We ran r2SCAN with HSE06 band edges on the interface between Ti and β-Ga₂O₃(010) (remark: this method failed its lab check) and found that its Schottky barrier to the conduction band is -0.01 eV and its Schottky barrier to the valence band is 4.19 eV.

We ran r2SCAN+rVV10 on the SbSe₂ bilayer and found that its layer-breathing force constant per unit area (Kz) is 47.6 GPa/nm, its shear-mode force constant per unit area is 10.8 GPa/nm and its vertical distance between the layers' facing surface atoms is 2.061 angstrom.